Relaxed structures from a DFT study of CoCp2 adsorbed on bare Al(111)

They can include metastable forms and reference structures, such as a clean host or a free molecule. Learned potentials proposed many of the starting structures, and made any amorphous part.

A slab (Al64C10CoH10, net moment 0.8 μB), relaxed in r2SCAN+rVV10 with the first 32 atoms held:
85
Lattice="11.281 0 0 -5.6405 9.7697 0 0 0 28" pbc="T T F"
Al 0 1.628 5
Al 2.82 1.628 5
Al 5.641 1.628 5
Al 8.461 1.628 5
Al -1.41 4.071 5
Al 1.41 4.071 5
Al 4.23 4.071 5
Al 7.051 4.071 5
Al -2.82 6.513 5
Al 0 6.513 5
Al 2.82 6.513 5
Al 5.641 6.513 5
Al -4.23 8.956 5
Al -1.41 8.956 5
Al 1.41 8.956 5
Al 4.23 8.956 5
Al 1.41 0.814 7.303
Al 4.23 0.814 7.303
Al 7.051 0.814 7.303
Al 9.871 0.814 7.303
Al 0 3.257 7.303
Al 2.82 3.257 7.303
Al 5.641 3.257 7.303
Al 8.461 3.257 7.303
Al -1.41 5.699 7.303
Al 1.41 5.699 7.303
Al 4.23 5.699 7.303
Al 7.051 5.699 7.303
Al -2.82 8.141 7.303
Al 0 8.141 7.303
Al 2.82 8.141 7.303
Al 5.641 8.141 7.303
Al 2.807 0.007 9.636
Al 5.622 0.014 9.622
Al 8.451 0.011 9.617
Al 11.274 0.005 9.628
Al 1.401 2.443 9.62
Al 4.219 2.448 9.632
Al 9.857 2.446 9.617
Al 7.035 2.452 9.629
Al -0.015 4.893 9.602
Al 2.816 4.887 9.608
Al 5.631 4.892 9.632
Al 8.44 4.895 9.624
Al -1.429 7.338 9.623
Al 1.395 7.337 9.601
Al 4.226 7.336 9.619
Al 7.039 7.336 9.637
Al -0.017 1.64 11.949
Al -1.433 4.081 11.92
Al 1.395 4.081 11.914
Al -0.022 6.527 11.931
Al 2.805 6.522 11.912
Al 1.39 8.973 11.917
Al 4.213 8.966 11.948
Al 2.803 1.641 11.972
Al 5.622 1.641 11.971
Al 8.442 1.64 11.951
Al 4.216 4.079 11.958
Al 7.031 4.082 11.972
Al -2.841 6.523 11.966
Al 5.622 6.522 11.972
Al -4.248 8.966 11.976
Al -1.429 8.971 11.963
C 0.181 6.533 15.122
H -0.721 7.125 15.115
H -0.585 4.437 15.232
C 1.637 4.732 15.236
C 0.256 5.115 15.219
C 2.415 5.915 15.227
C 1.513 7.029 15.213
H 1.801 8.07 15.218
H 2.013 3.721 15.286
H 3.492 5.973 15.272
Co 1.159 5.901 16.882
H -0.682 4.529 18.493
C 0.161 5.201 18.533
C 0.096 6.62 18.536
C 1.434 7.102 18.519
H -0.798 7.218 18.473
H 1.732 8.138 18.468
H 1.906 3.794 18.62
C 1.54 4.808 18.608
C 2.325 5.981 18.606
H 3.403 6.03 18.612

A slab (Al64C10CoH10, net moment 0.9 μB), relaxed in r2SCAN+rVV10 with the first 32 atoms held:
85
Lattice="11.281 0 0 -5.6405 9.7697 0 0 0 28" pbc="T T F"
Al 0 1.628 5
Al 2.82 1.628 5
Al 5.641 1.628 5
Al 8.461 1.628 5
Al -1.41 4.071 5
Al 1.41 4.071 5
Al 4.23 4.071 5
Al 7.051 4.071 5
Al -2.82 6.513 5
Al 0 6.513 5
Al 2.82 6.513 5
Al 5.641 6.513 5
Al -4.23 8.956 5
Al -1.41 8.956 5
Al 1.41 8.956 5
Al 4.23 8.956 5
Al 1.41 0.814 7.303
Al 4.23 0.814 7.303
Al 7.051 0.814 7.303
Al 9.871 0.814 7.303
Al 0 3.257 7.303
Al 2.82 3.257 7.303
Al 5.641 3.257 7.303
Al 8.461 3.257 7.303
Al -1.41 5.699 7.303
Al 1.41 5.699 7.303
Al 4.23 5.699 7.303
Al 7.051 5.699 7.303
Al -2.82 8.141 7.303
Al 0 8.141 7.303
Al 2.82 8.141 7.303
Al 5.641 8.141 7.303
Al 2.808 0.006 9.636
Al 5.622 0.011 9.631
Al 8.446 0.011 9.62
Al 11.272 0.006 9.627
Al 1.401 2.446 9.618
Al 4.221 2.445 9.628
Al 9.854 2.45 9.62
Al 7.035 2.452 9.633
Al -0.019 4.893 9.608
Al 2.812 4.89 9.605
Al 5.634 4.892 9.628
Al 8.442 4.895 9.631
Al -1.432 7.34 9.629
Al 1.394 7.34 9.609
Al 4.222 7.333 9.618
Al 7.039 7.335 9.636
Al -0.02 1.641 11.944
Al -1.435 4.083 11.942
Al 1.391 4.081 11.925
Al 4.215 4.079 11.938
Al -0.024 6.526 11.926
Al 2.801 6.525 11.927
Al 1.387 8.971 11.942
Al 4.21 8.967 11.942
Al 2.804 1.64 11.963
Al 5.621 1.64 11.975
Al 8.439 1.641 11.957
Al 7.03 4.082 11.975
Al -2.841 6.525 11.977
Al 5.621 6.521 11.964
Al -4.249 8.966 11.97
Al -1.431 8.968 11.976
H 1.462 3.254 15.237
C 1.57 4.327 15.214
H 3.791 4.61 15.244
C 2.805 5.05 15.239
C 2.516 6.447 15.188
H 3.24 7.247 15.199
H -0.536 5.061 15.298
C 0.521 5.278 15.264
C 1.106 6.589 15.259
H 0.562 7.521 15.287
Co 1.734 5.539 16.912
H 3.902 4.735 18.495
C 2.895 5.118 18.548
H 1.657 3.25 18.591
C 1.703 4.328 18.611
H -0.44 4.937 18.612
C 0.603 5.214 18.617
C 2.529 6.495 18.596
C 1.113 6.556 18.591
H 3.205 7.335 18.558
H 0.516 7.455 18.571

A slab (Al64C10CoH10, net moment 0.6 μB), relaxed in r2SCAN+rVV10 with the first 32 atoms held:
85
Lattice="11.281 0 0 -5.6405 9.7697 0 0 0 28" pbc="T T F"
Al 0 1.628 5
Al 2.82 1.628 5
Al 5.641 1.628 5
Al 8.461 1.628 5
Al -1.41 4.071 5
Al 1.41 4.071 5
Al 4.23 4.071 5
Al 7.051 4.071 5
Al -2.82 6.513 5
Al 0 6.513 5
Al 2.82 6.513 5
Al 5.641 6.513 5
Al -4.23 8.956 5
Al -1.41 8.956 5
Al 1.41 8.956 5
Al 4.23 8.956 5
Al 1.41 0.814 7.303
Al 4.23 0.814 7.303
Al 7.051 0.814 7.303
Al 9.871 0.814 7.303
Al 0 3.257 7.303
Al 2.82 3.257 7.303
Al 5.641 3.257 7.303
Al 8.461 3.257 7.303
Al -1.41 5.699 7.303
Al 1.41 5.699 7.303
Al 4.23 5.699 7.303
Al 7.051 5.699 7.303
Al -2.82 8.141 7.303
Al 0 8.141 7.303
Al 2.82 8.141 7.303
Al 5.641 8.141 7.303
Al 2.805 0.008 9.63
Al 5.627 0.005 9.621
Al 8.45 0.004 9.628
Al 11.268 0.005 9.633
Al 9.86 2.448 9.62
Al 1.398 2.45 9.631
Al 4.213 2.452 9.624
Al 7.037 2.451 9.617
Al -0.009 4.894 9.625
Al 2.807 4.894 9.633
Al 5.625 4.897 9.63
Al 8.446 4.895 9.619
Al -1.423 7.336 9.627
Al 1.398 7.334 9.63
Al 4.218 7.335 9.635
Al 7.035 7.336 9.632
Al 5.618 1.639 11.932
Al 8.441 1.64 11.943
Al -1.427 4.082 11.931
Al 7.032 4.082 11.944
Al -0.017 1.638 11.959
Al 2.801 1.641 11.968
Al 1.39 4.082 11.97
Al 4.209 4.083 11.961
Al -2.84 6.526 11.953
Al -0.019 6.524 11.963
Al 2.8 6.525 11.97
Al 5.62 6.524 11.976
Al -4.25 8.967 11.969
Al -1.429 8.968 11.96
Al 1.391 8.966 11.955
Al 4.21 8.968 11.976
H 6.922 0.928 14.929
H 9.849 2.433 14.915
H 5.695 3.314 14.942
H -2.669 4.816 14.92
C 6.608 1.477 15.805
C 5.964 2.733 15.813
C -1.691 3.014 15.789
C -2.342 4.266 15.792
Co 7.782 2.873 16.799
C 6.843 1.098 17.167
C -1.506 2.614 17.153
C 5.79 3.13 17.18
C -2.554 4.649 17.158
H 7.346 0.199 17.488
H 10.221 1.686 17.478
H 5.348 4.058 17.511
H -3.052 5.548 17.485
C 6.282 2.092 18.017
C -1.985 3.654 17.998
H 6.307 2.098 19.095
H -1.995 3.646 19.077

A slab (Al64C10CoH10), relaxed in r2SCAN+rVV10 with the first 32 atoms held:
85
Lattice="11.281 0 0 -5.6405 9.7697 0 0 0 28" pbc="T T F"
Al 0 1.628 5
Al 2.82 1.628 5
Al 5.641 1.628 5
Al 8.461 1.628 5
Al -1.41 4.071 5
Al 1.41 4.071 5
Al 4.23 4.071 5
Al 7.051 4.071 5
Al -2.82 6.513 5
Al 0 6.513 5
Al 2.82 6.513 5
Al 5.641 6.513 5
Al -4.23 8.956 5
Al -1.41 8.956 5
Al 1.41 8.956 5
Al 4.23 8.956 5
Al 1.41 0.814 7.303
Al 4.23 0.814 7.303
Al 7.051 0.814 7.303
Al 9.871 0.814 7.303
Al 0 3.257 7.303
Al 2.82 3.257 7.303
Al 5.641 3.257 7.303
Al 8.461 3.257 7.303
Al -1.41 5.699 7.303
Al 1.41 5.699 7.303
Al 4.23 5.699 7.303
Al 7.051 5.699 7.303
Al -2.82 8.141 7.303
Al 0 8.141 7.303
Al 2.82 8.141 7.303
Al 5.641 8.141 7.303
Al 2.798 0.012 9.606
Al 5.63 0.005 9.61
Al 8.457 0.004 9.622
Al 11.265 0.01 9.62
Al 7.045 2.447 9.617
Al 9.861 2.448 9.614
Al 1.393 2.451 9.619
Al 4.212 2.451 9.618
Al -2.835 4.923 9.628
Al -0.001 4.894 9.601
Al 2.807 4.899 9.62
Al 5.622 4.895 9.61
Al -4.221 7.325 9.633
Al 1.398 7.335 9.616
Al 4.215 7.34 9.613
Al -1.45 7.305 9.653
Al 2.794 1.648 11.945
Al 5.62 1.643 11.941
Al 8.447 1.64 11.942
Al -1.423 4.078 11.88
Al 1.394 4.084 11.943
Al 4.204 4.083 11.932
Al 7.025 4.085 11.916
Al 0.007 6.526 11.931
Al 5.622 6.516 11.906
Al -4.258 8.983 11.924
Al -1.435 8.99 11.878
Al 1.398 8.972 11.943
Al 4.205 8.972 11.935
Al -0.019 1.647 11.954
Al 2.811 6.529 11.957
Al -2.9 6.528 12.407
H -1.098 6.59 13.992
C -2.206 6.558 14.32
H 5.236 7.617 14.672
H 5.4 4.934 14.884
H -2.525 4.386 14.985
H -2.659 8.702 14.995
C -2.439 5.425 15.278
C -2.509 7.669 15.284
C 5.479 7.058 15.563
C 5.561 5.649 15.678
Co 7.363 6.501 16.155
C -2.131 5.839 16.612
C -2.175 7.268 16.616
C 5.801 7.62 16.841
C 5.92 5.336 17.03
H 5.857 8.674 17.067
H 6.086 4.345 17.422
H -1.964 5.201 17.468
H -2.047 7.912 17.474
C 6.039 6.554 17.751
H 6.322 6.654 18.787

A slab (Al64C10CoH10, net moment 0.8 μB), relaxed in r2SCAN+rVV10 with the first 32 atoms held:
85
Lattice="11.281 0 0 -5.6405 9.7697 0 0 0 28" pbc="T T F"
Al 0 1.628 5
Al 2.82 1.628 5
Al 5.641 1.628 5
Al 8.461 1.628 5
Al -1.41 4.071 5
Al 1.41 4.071 5
Al 4.23 4.071 5
Al 7.051 4.071 5
Al -2.82 6.513 5
Al 0 6.513 5
Al 2.82 6.513 5
Al 5.641 6.513 5
Al -4.23 8.956 5
Al -1.41 8.956 5
Al 1.41 8.956 5
Al 4.23 8.956 5
Al 1.41 0.814 7.303
Al 4.23 0.814 7.303
Al 7.051 0.814 7.303
Al 9.871 0.814 7.303
Al 0 3.257 7.303
Al 2.82 3.257 7.303
Al 5.641 3.257 7.303
Al 8.461 3.257 7.303
Al -1.41 5.699 7.303
Al 1.41 5.699 7.303
Al 4.23 5.699 7.303
Al 7.051 5.699 7.303
Al -2.82 8.141 7.303
Al 0 8.141 7.303
Al 2.82 8.141 7.303
Al 5.641 8.141 7.303
Al 2.801 0.01 9.624
Al 5.626 0.007 9.6
Al 8.455 0.007 9.618
Al 11.268 0.008 9.636
Al 1.397 2.448 9.637
Al 9.863 2.447 9.627
Al 4.211 2.456 9.623
Al 7.04 2.454 9.615
Al -0.009 4.884 9.62
Al 2.809 4.889 9.632
Al 5.624 4.894 9.63
Al 8.447 4.889 9.62
Al -1.428 7.334 9.604
Al 1.407 7.33 9.608
Al 4.222 7.334 9.632
Al 7.031 7.336 9.626
Al 5.621 1.644 11.915
Al 8.442 1.639 11.943
Al -1.427 4.081 11.949
Al -2.843 6.523 11.931
Al -0.015 6.521 11.908
Al -1.433 8.965 11.933
Al 1.395 8.963 11.918
Al -0.018 1.637 11.975
Al 2.801 1.64 11.968
Al 1.394 4.082 11.974
Al 4.211 4.082 11.973
Al 7.031 4.082 11.951
Al 2.807 6.521 11.955
Al 5.621 6.524 11.973
Al -4.252 8.964 11.967
Al 4.211 8.963 11.972
C -1.264 8.726 15.149
H 5.265 1.004 15.228
C -0.639 7.449 15.236
C 0.782 7.638 15.235
H -2.326 8.918 15.154
C 1.034 9.03 15.218
C -0.232 9.703 15.22
H -1.146 6.496 15.257
H 1.524 6.855 15.271
H 2.003 9.505 15.252
Co -0.094 8.524 16.891
H 5.129 1.023 18.487
H -1.142 6.495 18.516
C -0.668 7.464 18.549
H -2.402 8.876 18.518
C -0.336 9.728 18.534
H 1.512 6.941 18.608
C 0.745 7.699 18.607
C -1.336 8.72 18.564
C 0.95 9.096 18.595
H 1.903 9.602 18.585

A slab (Al64C10CoH10, net moment 0.6 μB), relaxed in rev-vdW-DF2 with the first 32 atoms held:
85
Lattice="11.4311 0 0 -5.7155 9.8996 0 0 0 28.3724" pbc="T T F"
Al 0 1.65 5.066
Al 2.857 1.65 5.066
Al 5.716 1.65 5.066
Al 8.573 1.65 5.066
Al -1.429 4.125 5.066
Al 1.429 4.125 5.066
Al 4.286 4.125 5.066
Al 7.145 4.125 5.066
Al -2.857 6.6 5.066
Al 0 6.6 5.066
Al 2.857 6.6 5.066
Al 5.716 6.6 5.066
Al -4.286 9.075 5.066
Al -1.429 9.075 5.066
Al 1.429 9.075 5.066
Al 4.286 9.075 5.066
Al 1.429 0.825 7.4
Al 4.286 0.825 7.4
Al 7.145 0.825 7.4
Al 10.002 0.825 7.4
Al 0 3.3 7.4
Al 2.858 3.3 7.4
Al 5.716 3.3 7.4
Al 8.573 3.3 7.4
Al -1.429 5.775 7.4
Al 1.429 5.775 7.4
Al 4.286 5.775 7.4
Al 7.145 5.775 7.4
Al -2.857 8.249 7.4
Al 0 8.249 7.4
Al 2.858 8.249 7.4
Al 5.716 8.249 7.4
Al 8.585 0.001 9.745
Al -1.424 2.464 9.746
Al 0.002 4.944 9.722
Al 2.879 4.938 9.735
Al 1.435 7.425 9.722
Al 5.715 0.005 9.753
Al 1.444 2.459 9.752
Al 4.299 2.467 9.765
Al 7.148 2.473 9.76
Al 5.729 4.944 9.765
Al 8.569 4.947 9.754
Al -4.278 7.42 9.773
Al -1.432 7.426 9.753
Al 4.307 7.419 9.752
Al -5.699 9.89 9.763
Al -2.849 9.894 9.773
Al 0.019 1.641 12.123
Al 5.733 1.642 12.148
Al 8.589 1.641 12.123
Al -1.421 4.114 12.081
Al 1.45 4.116 12.072
Al 4.31 4.112 12.132
Al 7.16 4.114 12.148
Al -2.845 6.588 12.138
Al 0.008 6.595 12.076
Al 2.876 6.586 12.075
Al -1.413 9.07 12.139
Al 1.442 9.073 12.078
Al 4.304 9.062 12.122
Al 2.879 1.644 12.152
Al 5.731 6.585 12.152
Al -4.269 9.064 12.157
C 0.164 6.473 15.214
H -0.801 6.974 15.215
H 2.279 3.849 15.342
H -0.393 4.296 15.291
C 1.795 4.822 15.296
C 0.381 5.06 15.279
C 2.453 6.09 15.287
H 3.528 6.254 15.329
C 1.445 7.109 15.269
H 1.624 8.182 15.272
Co 1.211 5.939 16.947
H -0.87 7.05 18.538
H -0.484 4.372 18.58
C 0.295 5.129 18.611
C 0.09 6.543 18.594
C 1.374 7.168 18.597
H 1.563 8.238 18.554
H 2.182 3.905 18.675
C 1.706 4.882 18.664
C 2.373 6.142 18.657
H 3.448 6.298 18.66

A slab (Al64C10CoH10, net moment 0.8 μB), relaxed in vdW-DF2 with the first 32 atoms held:
85
Lattice="11.5698 0 0 -5.7849 10.0198 0 0 0 28.7168" pbc="T T F"
Al 0 1.67 5.128
Al 2.892 1.67 5.128
Al 5.785 1.67 5.128
Al 8.678 1.67 5.128
Al -1.446 4.175 5.128
Al 1.446 4.175 5.128
Al 4.338 4.175 5.128
Al 7.231 4.175 5.128
Al -2.892 6.68 5.128
Al 0 6.68 5.128
Al 2.892 6.68 5.128
Al 5.785 6.68 5.128
Al -4.338 9.185 5.128
Al -1.446 9.185 5.128
Al 1.446 9.185 5.128
Al 4.338 9.185 5.128
Al 1.446 0.835 7.49
Al 4.338 0.835 7.49
Al 7.231 0.835 7.49
Al 10.124 0.835 7.49
Al 0 3.34 7.49
Al 2.892 3.34 7.49
Al 5.785 3.34 7.49
Al 8.678 3.34 7.49
Al -1.446 5.845 7.49
Al 1.446 5.845 7.49
Al 4.338 5.845 7.49
Al 7.231 5.845 7.49
Al -2.892 8.349 7.49
Al 0 8.349 7.49
Al 2.892 8.349 7.49
Al 5.785 8.349 7.49
Al 0.015 4.993 9.839
Al 2.93 4.988 9.847
Al 1.467 7.509 9.836
Al -1.427 2.488 9.868
Al 1.476 2.479 9.869
Al 4.367 2.486 9.888
Al 7.25 2.494 9.882
Al -2.879 4.997 9.878
Al 5.816 4.994 9.887
Al -4.314 7.501 9.896
Al -1.435 7.508 9.869
Al 4.376 7.502 9.865
Al -5.755 10.003 9.883
Al -2.869 10.005 9.896
Al 0.016 10.016 9.876
Al 2.917 10.013 9.864
Al 1.486 4.153 12.218
Al 0.035 6.657 12.218
Al 2.933 6.657 12.216
Al 1.483 9.166 12.242
Al 0.038 1.65 12.281
Al 5.826 1.648 12.315
Al 8.714 1.649 12.283
Al 2.935 1.65 12.318
Al 4.382 4.15 12.294
Al -1.413 4.151 12.251
Al 7.27 4.15 12.314
Al -2.853 6.654 12.305
Al 5.823 6.653 12.316
Al -4.3 9.161 12.322
Al -1.405 9.163 12.305
Al 4.375 9.163 12.275
C 0.238 6.327 15.723
H -0.822 6.524 15.712
H 0.345 4.089 15.786
H 3.025 4.436 15.812
C 0.857 5.039 15.783
C 2.288 5.223 15.79
C 2.548 6.621 15.782
H 3.519 7.09 15.807
C 1.279 7.306 15.782
H 1.142 8.376 15.783
Co 1.406 6.11 17.542
H 0.389 4.043 19.268
C 0.845 5.02 19.29
C 2.26 5.286 19.349
C 0.15 6.27 19.303
H -0.918 6.405 19.267
C 2.438 6.696 19.345
C 1.133 7.307 19.29
H 0.936 8.367 19.267
H 3.042 4.544 19.36
H 3.38 7.22 19.356
